r²SCAN predicts that MgNiGe in Pnma, No. 62 has a shear modulus of 46 GPa and a Young's modulus of 120 GPa.
the study of a defect (r2SCAN, against HSE06's band edges) predicts that Sr at an interstitial site in Ca6HfO8 in Fm-3m, No. 225 has a defect's formation energy in mid-gap, under the growth that favours it of -2.52 eV and an interstitial's formation energy in mid-gap, from its element of -3.05 eV.
r2SCAN+rVV10 gives CaPt in R-3m, No. 166 a shear modulus of 14 GPa and a Young's modulus of 39 GPa.
r2SCAN+D4 predicts that Ge4Se3S in P-1 has a bulk modulus of 26 GPa.